Calculated properties

formula & symmetry & case & method & remark & result \\
\hline
cubic MgRh₂Si & Fm-3m & (110) facet, thickness t = 10.5 Å & MVS & doubtful & density of states within about 0.2 eV of the Fermi level 0.312 states/eV per atom \\
orthorhombic Mg₃PtPd & Cmcm & (001) facet, thickness t = 9.1 Å & rev-vdW-DF2 & - & density of states within about 0.2 eV of the Fermi level 0.379 states/eV per atom \\
tetragonal Mg₂HfZn₃ & P4/mmm & (101) facet, thickness t = 12.0 Å & rev-vdW-DF2 & - & density of states within about 0.2 eV of the Fermi level 0.518 states/eV per atom \\
tetragonal MgSc₂Co & P4/mmm & (110) facet, thickness t = 8.8 Å & hybrid DFT (HSE06) & - & density of states within about 0.2 eV of the Fermi level 0.311 states/eV per atom; largest spin moment on one atom 1.542 μB \\
Zr5Ti4Ir4 & I4/m & (110) surface, 22.4 Å film & HSE12 & - & density of states within about 0.2 eV of the Fermi level 0.403 states/eV per atom \\
CaPtSi & Pnma & (010) surface, 6.5 Å film & DFT (PBEsol) & - & density of states within about 0.2 eV of the Fermi level 0.475 states/eV per atom \\
La4YGa5 & P4/mmm & (101) surface, 14.4 Å film & hybrid DFT (HSE06) & - & density of states within about 0.2 eV of the Fermi level 0.518 states/eV per atom \\
hexagonal Rh₃Sn & P6₃/mmc & (10-10) facet, thickness t = 9.6 Å & DFT (r2SCAN) & - & density of states within about 0.2 eV of the Fermi level 0.804 states/eV per atom \\
tetragonal Cr₅Al & P4/mmm & (101) facet, thickness t = 10.9 Å & DFT (r2SCAN) & doubtful & density of states within about 0.2 eV of the Fermi level 0.435 states/eV per atom; spin polarisation near the Fermi level -2.12 %; largest spin moment on one atom 3.747 μB \\
monoclinic ZrNbSe₄ & P2/m & - & rVV10 & - & density of states within about 0.2 eV of the Fermi level 0.482 states/eV per atom; shear modulus (Hill average) 25.85 GPa; Young's modulus (Hill average) 63.75 GPa; Poisson's ratio (Hill average) 0.233 \\
tetragonal CaNi₄Sb₂ & I4/mcm & (100) facet, thickness t = 7.6 Å & DFT (PBEsol) & - & density of states within about 0.2 eV of the Fermi level 0.779 states/eV per atom \\
tetragonal Y₄ZnAl₃ & P4/mmm & (110) facet, thickness t = 12.4 Å & DFT (r2SCAN) & - & density of states within about 0.2 eV of the Fermi level 0.565 states/eV per atom \\
tetragonal AuSn₅Sb₄ & I4/mmm & (100) facet, thickness t = 4.2 Å & hybrid DFT (HSE06) & doubtful & density of states within about 0.2 eV of the Fermi level 0.380 states/eV per atom \\
Sc2Cu2Zn3 & C2/m & (100) surface, 12.5 Å film & DFT (PBEsol) & - & density of states within about 0.2 eV of the Fermi level 0.730 states/eV per atom \\
orthorhombic V₂FePt₃ & Cmmm & (010) facet, thickness t = 22.6 Å & DFT (PBEsol) & not the ground state; doubtful & density of states within about 0.2 eV of the Fermi level 1.106 states/eV per atom; spin polarisation near the Fermi level -3.13 %; largest spin moment on one atom 2.333 μB \\
Pt3PdNi4 & P4mm & (110) surface, 3.8 Å film & DFT (PBEsol) & - & density of states within about 0.2 eV of the Fermi level 1.689 states/eV per atom; spin polarisation near the Fermi level -47.78 %; largest spin moment on one atom 0.842 μB \\